DFT results

r2SCAN+rVV10 predicts that the reaction O-SiMe3* + Ta(NMe2)5 → O-Ta(NMe2)4* + SiMe3(NMe2) (inhibitor's displacement; following O-H* + SiMe3(NMe2) → O-SiMe3* + HNMe2; the grafted Si is bonded to one O of the surface) on alpha-cristobalite SiO2 (101) surface, single silanol coverage 4.9 /nm² (1.63 nm² simulation cell) (remark: the saddle covers only part of the step) has a Bader charge of the reacting O atom at the transition state of -1.60 e, a Bader charge of the reacting Si atom at the transition state of 2.94 e, a Bader charge of the reacting Ta atom at the transition state of 2.60 e and a Bader charge of the reacting N atom at the transition state of -1.40 e.